DFT results

* Cu2InGaO4 (space group P-3m1), [1-100]–[0001] shear strain: +1.12%: HSE06 computed direct gap Eg,dir 3.015 eV
* CaSnO2, sheet, -0.8% biaxial strain in its plane: HSE06@PBE computed direct gap Eg,dir 2.764 eV
* ordered MoS1.5Se0.5, 2D sheet: HSEsol computed direct gap Eg,dir 2.246 eV
* InGaAlAs3 (space group P3m1): HSE06 computed direct gap Eg,dir 0.776 eV
* BaSrHf2O6 (space group P4/mmm), under biaxial strain of +1.6% in the (110) plane: PBEsol computed direct gap Eg,dir 3.705 eV
* SnSSe (space group P-3m1), under biaxial strain of -2.4% in the (0001) plane: PBE0@PBE computed direct gap Eg,dir 2.512 eV
* SnO2 (space group C2): HSE06@PBE computed direct gap Eg,dir 3.854 eV [expt.: SnO2 (rutile, P42/mnm): band gap 3.7 eV]
* W2Mo2S5Se3 (space group P3m1), under biaxial strain of -3% in the (0001) plane: LDA computed direct gap Eg,dir 1.128 eV
* SnGeSi8C10 (space group Pm), [001]–[010] shear strain: +5.4%: WC computed direct gap Eg,dir 1.054 eV
* YSc3O6 (space group R3), +4.5% biaxial strain in (11-20), no Poisson relaxation: PBE computed direct gap Eg,dir 4.050 eV
* Al5Ga3Te4Se4, 2D sheet: PBE computed direct gap Eg,dir 1.268 eV
* ordered PbS0.25Se0.75 (space group Pmm2): GLLB-SC computed direct gap Eg,dir 0.942 eV
* NaInCl4 (space group P3m1): GW (G0W0 from PBE) computed direct gap Eg,dir 1.170 eV
* calcite-type scandium borate, +3.6% biaxial strain in (0001), no Poisson relaxation: PBE computed direct gap Eg,dir 3.809 eV
* tetragonal BaTiO3 (space group P4mm): r2SCAN+SOC computed direct gap Eg,dir 2.594 eV [expt.: smallest direct gap 3.05 eV (298 K, optical absorption)]
* FeTeSe (space group Pmn2_1), +1.5% strain applied along the [010] axis: PBE (remark: doubtful: the gap is so narrow that the bands may be crossed or inverted) computed direct gap Eg,dir 0.571 eV